Simulation summary

[PET-OMAD-S (machine-learned potential)] Zn2PAs3 [#36]: enthalpy of formation = -0.05 eV atom⁻¹